Simulation summary

amorphous SiO2 with 4.1 OH per 100 Å² of surface, reaction O-[C6H15Si]* + Ru(EtCp)2 → O-Ru(EtCp)* + [C6H15Si]EtCp (Ru(EtCp)2 = bis(ethylcyclopentadienyl)ruthenium) at a full inhibitor layer of butyl(dimethylamino)dimethylsilane (bound by SiMe2(nBu)(NMe2) + H* → SiC6H15* + C2H7N; 2.1 per nm²), 1.45 nm² supercell, gas pressure 10 Pa by transition-state theory on HSE06-D3(BJ)//r²SCAN+rVV10 (remark: not checked against measurements; from a constrained structure, not a true saddle; one patch of a glass that a learned potential made; the final products' energy is unknown; the slab has a lower form; with estimated vibrations) → log10 of the net rate per site in s⁻¹, ignoring competing reactions (150 °C) -49.7, log10 of the net rate per site in s⁻¹, ignoring competing reactions (250 °C) -40.8, log10 of the net rate per site in s⁻¹, ignoring competing reactions (350 °C) -34.8
pristine Ru(0001), reaction OctSH → C8H17S* + H* (by C-H scission; OctSH = 1-octanethiol), 1.57 nm² supercell, gas pressure 10 Pa by transition-state theory on r²SCAN+rVV10 (remark: this method missed its lab check on sticking probabilities; assumes that the H is carried off; crowded by its periodic images; with estimated vibrations) → log10 of the net rate per site in s⁻¹, ignoring competing reactions (150 °C) 4.2, log10 of the net rate per site in s⁻¹, ignoring competing reactions (250 °C) 4.3, log10 of the net rate per site in s⁻¹, ignoring competing reactions (350 °C) 4.2, log10 of the net rate per site in s⁻¹, ignoring competing reactions (450 °C) 4.2
amorphous Si3N4 with 4.3 NH2 and 4.3 NH per nm², reaction C5H7O2* + H* → Hacac at a full inhibitor layer of acetylacetone (enol) (bound by Hacac + NH2* → C5H7O2* + NH3; 3.4 per nm²), 1.16 nm² cell by transition-state theory on ωB97M-V//r²SCAN+rVV10 (remark: r2SCAN+rVV10 missed its lab check on layers' densities and losses; a higher saddle may lie on the way; from a constrained structure, not a true saddle; its edge-sharing tetrahedra may be unusually reactive; one patch of a glass that a learned potential made; the loss may only thin the layer; the product isn't quite the equation's; the slab has a lower form; with estimated vibrations) → log10 of the net rate per site in s⁻¹, ignoring competing reactions (150 °C) -40.1, log10 of the net rate per site in s⁻¹, ignoring competing reactions (250 °C) -29.9, log10 of the net rate per site in s⁻¹, ignoring competing reactions (350 °C) -22.9, log10 of the net rate per site in s⁻¹, ignoring competing reactions (450 °C) -17.9
TiN(100) (clean surface), reaction C4H12NSi* + H2O → C4H13NOSi + H* at a full inhibitor layer of bis(dimethylamino)dimethylsilane (bound by SiMe2(NMe2)2 → SiC4H12N* + C2H6N*; 1.1 per nm²), 1.78 nm² supercell, gas pressure 10 Pa by transition-state theory on rev-vdW-DF2//r²SCAN+rVV10 (remark: r2SCAN+rVV10 missed its lab check on layers' densities and losses; from a constrained structure, not a true saddle; its electronic state is in doubt; with estimated vibrations) → log10 of the net rate per site in s⁻¹, ignoring competing reactions (150 °C) -18.2, log10 of the net rate per site in s⁻¹, ignoring competing reactions (250 °C) -14.1, log10 of the net rate per site in s⁻¹, ignoring competing reactions (350 °C) -11.3, log10 of the net rate per site in s⁻¹, ignoring competing reactions (450 °C) -9.2
amorphous Al2O3 with 7.2 OH per 100 Å² of surface, reaction O-H* + InCp → O-In* + CpH (InCp = (cyclopentadienyl)indium), 1.11 nm² supercell, gas pressure 10 Pa by transition-state theory on rev-vdW-DF2//r²SCAN+rVV10 (remark: this method missed its lab check on sticking probabilities; one patch of a glass that a learned potential made; the adsorbed molecule has a nearly broken bond; the slab has a lower form) → log10 of the net rate per site in s⁻¹, ignoring competing reactions (150 °C) 1.5, log10 of the net rate per site in s⁻¹, ignoring competing reactions (250 °C) 1.3, log10 of the net rate per site in s⁻¹, ignoring competing reactions (350 °C) 1.1, log10 of the net rate per site in s⁻¹, ignoring competing reactions (450 °C) 1.1
amorphous Ta2O5 with 4.7 OH per 100 Å² of surface, reaction O-H* + MoO2(acac)2 → O-MoO(OH)(acac)2* (MoO2(acac)2 = bis(acetylacetonato)dioxomolybdenum), 1.27 nm² supercell, gas pressure 10 Pa by transition-state theory on optB88-vdW//r²SCAN+rVV10 (remark: r2SCAN+rVV10 missed its lab check on sticking probabilities; one patch of a glass that a learned potential made; the product can fall back, so it assumes a further step that takes 1 s; the slab has a lower form; with estimated vibrations) → log10 of the net rate per site in s⁻¹, ignoring competing reactions (150 °C) -11.6, log10 of the net rate per site in s⁻¹, ignoring competing reactions (250 °C) -9.5, log10 of the net rate per site in s⁻¹, ignoring competing reactions (350 °C) -9.5, log10 of the net rate per site in s⁻¹, ignoring competing reactions (450 °C) -10.7
pristine Cu(111), reaction HfCl4 → HfCl3* + Cl* at a full inhibitor layer of pyridine (bound by pyridine → C5H4N* + ½ H2; 4.7 per nm²), less one molecule per cell,, 1.48 nm² supercell, gas pressure 10 Pa by transition-state theory on rev-vdW-DF2//r²SCAN+rVV10 (remark: not checked against measurements; from a constrained structure, not a true saddle; the inhibitors move aside, over an unknown barrier; the product can fall back, so it assumes a further step that takes 1 s; the top may be a constrained point on the way into the layer; with estimated vibrations) → log10 of the net rate per site in s⁻¹, ignoring competing reactions (150 °C) -9.0, log10 of the net rate per site in s⁻¹, ignoring competing reactions (250 °C) -9.6, log10 of the net rate per site in s⁻¹, ignoring competing reactions (350 °C) -10.0
pristine W(110), reaction SiH2(NEt2)2 → SiH(NEt2)2* + H* (SiH2(NEt2)2 = bis(diethylamino)silane) at a full inhibitor layer of (dimethylamino)trimethylsilane (bound by SiMe3(NMe2) → SiC5H14N* + ½ H2; 2.0 per nm²), 1.48 nm² supercell, gas pressure 10 Pa by transition-state theory on optB88-vdW//r²SCAN+rVV10 (remark: not checked against measurements; from a constrained structure, not a true saddle; the inhibitors move aside, over an unknown barrier; the top may be a constrained point on the way into the layer; with estimated vibrations) → log10 of the net rate per site in s⁻¹, ignoring competing reactions (150 °C) -1.3, log10 of the net rate per site in s⁻¹, ignoring competing reactions (250 °C) -1.6, log10 of the net rate per site in s⁻¹, ignoring competing reactions (350 °C) -1.8
amorphous HfO2 with 6.7 OH per 100 Å² of surface, reaction Hf(NMe2)4 → HfC8H24N4(H)* (in which the surface's O-H bond parts, with what it took from the surface in brackets; Hf(NMe2)4 = tetrakis(dimethylamido)hafnium) at a full inhibitor layer of pyrrole (bound by pyrrole + OH* → C4H4N* + H2O; 3.3 per nm²), 1.19 nm² supercell, gas pressure 10 Pa by transition-state theory on ωB97M-V//r²SCAN+rVV10 (remark: not checked against measurements; from a constrained structure, not a true saddle; one patch of a glass that a learned potential made; the product can fall back, so it assumes a further step that takes 1 s; the top may be a constrained point on the way into the layer; with estimated vibrations) → log10 of the net rate per site in s⁻¹, ignoring competing reactions (150 °C) -0.2, log10 of the net rate per site in s⁻¹, ignoring competing reactions (250 °C) -2.9, log10 of the net rate per site in s⁻¹, ignoring competing reactions (350 °C) -5.8
pristine Mo(110), reaction MoCl5 → MoCl4* + Cl* at a full inhibitor layer of acetone (bound by acetone → C3H5O* + ½ H2; 4.6 per nm²), less one molecule per cell,, 1.54 nm² supercell, gas pressure 10 Pa by transition-state theory on optB88-vdW//r²SCAN+rVV10 (remark: not checked against measurements; from a constrained structure, not a true saddle; other bonds change too; the inhibitors move aside, over an unknown barrier; the product can fall back, so it assumes a further step that takes 1 s; with estimated vibrations) → log10 of the net rate per site in s⁻¹, ignoring competing reactions (250 °C) -4.9, log10 of the net rate per site in s⁻¹, ignoring competing reactions (400 °C) -3.8, log10 of the net rate per site in s⁻¹, ignoring competing reactions (550 °C) -3.1
amorphous TiO2 with 4.1 OH per 100 Å² of surface, reaction O-H* + MoO2Cl2 → O-MoO2Cl* + HCl at a full inhibitor layer of butylphosphonic acid (bound by BuPO3H2 + OH* → PC4H10O3* + H2O; 3.4 per nm²), 1.46 nm² supercell, gas pressure 10 Pa by transition-state theory on ωB97M-V//r²SCAN+rVV10 (remark: not checked against measurements; a higher saddle may lie on the way; an unconfirmed saddle; one patch of a glass that a learned potential made; the separated products may be too high; with estimated vibrations) → log10 of the net rate per site in s⁻¹, ignoring competing reactions (250 °C) -21.5, log10 of the net rate per site in s⁻¹, ignoring competing reactions (400 °C) -16.9, log10 of the net rate per site in s⁻¹, ignoring competing reactions (550 °C) -13.9